According to HSE06 on r2SCAN geometries, a Ga atom (bonded to 4 O; 3.25 Å from the defect) at an O vacancy holding two H (charge 0; as two H on metals; the missing O was bonded to 1 In, 1 Ga and 2 Zn; nearest metals Ga at 1.8 Å, Zn at 2.0 Å, In at 2.2 Å, Zn at 2.3 Å and In at 3.6 Å) in amorphous InGaZnO4 (cooled at 270 K/ps) (remark: such values missed their lab check; a learned potential made the glass) has a quadrupole coupling C_Q of ⁷¹Ga of 22.2 MHz.